Computed values

When the reaction Ru(acac)2(CO)2 → Ru(acac)2(CO)* + CO (Ru(acac)2(CO)2 = bis(acetylacetonato)dicarbonylruthenium) at a full inhibitor layer of acetic acid (bound by AcOH + OH* → C2H3O2* + H2O; 3.4 per nm²), less one molecule per cell, on amorphous SiO2 with 4.1×10¹⁴ OH/cm² (10 Pa gas pressure, 1.45 nm² cell) is calculated with transition-state theory on optB88-vdW//r²SCAN+rVV10 (remark: not checked against measurements; one patch of a glass that a learned potential made; the slab has a lower form; with estimated vibrations), the log10 of the rate constant of the reaction from the adsorbed state in s⁻¹ (250 °C) is -8.7. We ran transition-state theory on HSE06-D3(BJ)//r²SCAN+rVV10 on the reaction N-H* + HfCl4 → N-HfCl3* + HCl at a full inhibitor layer of trichloro(propyl)silane (bound by Si(nPr)Cl3 + H* → SiC3H7Cl2* + HCl; 2.6 per nm²), less one molecule per cell, on amorphous Si3N4, surface groups: 4.3 NH2/nm² + 4.3 NH/nm² (10 Pa gas pressure, 1.16 nm² cell) (remark: not checked against measurements; an unconfirmed saddle; its edge-sharing tetrahedra may be unusually reactive; one patch of a glass that a learned potential made; the slab has a lower form; with estimated vibrations) and found that its log10 of the rate constant of the reaction from the adsorbed state in s⁻¹ (250 °C) is -1.3.